Calculated properties

OFR2 predicts that CoPd5 in C2/m has a D(E) averaged from about 0.2 eV below to about 0.2 eV above EF of 1.121 states/eV per atom, a near-EF spin polarization of -46.82 % and a maximum local spin moment of 2.181 μB.
rev-vdW-DF2 predicts that HfTaS2Se2 in C2/m (ε_biax = -1.5% in the (100) plane) has a D(E) averaged from about 0.2 eV below to about 0.2 eV above EF of 0.343 states/eV per atom, a strain energy per atom of 5.463 meV per atom and a ⟨σ∥⟩ (tension positive) of -2.640 GPa.
HSE03 gives NiAs-type beryllium telluride (under 5 GPa pressure) a D(E) averaged from about 0.2 eV below to about 0.2 eV above EF of 0.114 states/eV per atom.
BLYP predicts that VPt3Zn2 in P4/mmm has a D(E) averaged from about 0.2 eV below to about 0.2 eV above EF of 0.527 states/eV per atom.
r²SCAN gives CaCdAl4Ge2 in R-3m (constrained to the CaCuAl4Ge2 lattice) a D(E) averaged from about 0.2 eV below to about 0.2 eV above EF of 0.184 states/eV per atom.
PBEsol gives NbW2Al6 in C222 a D(E) averaged from about 0.2 eV below to about 0.2 eV above EF of 0.766 states/eV per atom.
PBEsol predicts that Sb2GaP2As in Immm (under 10 GPa pressure) has a D(E) averaged from about 0.2 eV below to about 0.2 eV above EF of 0.377 states/eV per atom.
mBEEF predicts that HgGeBi2 in I-42d (under uniaxial strain of +1.6% in the [110] direction, other dimensions fixed) has a D(E) averaged from about 0.2 eV below to about 0.2 eV above EF of 0.186 states/eV per atom.
rev-vdW-DF2+SOC gives TaMo2 in Fd-3m (constrained to the TaCr2 lattice) a D(E) averaged from about 0.2 eV below to about 0.2 eV above EF of 1.124 states/eV per atom.
r2SCAN+rVV10 gives Ta4Ni in I4/m a D(E) averaged from about 0.2 eV below to about 0.2 eV above EF of 1.040 states/eV per atom.
OFR2 gives La4PtZn2Pd in Pmm2 (constrained to the La4PtNi2Pd lattice) a D(E) averaged from about 0.2 eV below to about 0.2 eV above EF of 0.984 states/eV per atom.
r²SCAN gives Ti3MoCu3 in R3m a D(E) averaged from about 0.2 eV below to about 0.2 eV above EF of 0.844 states/eV per atom.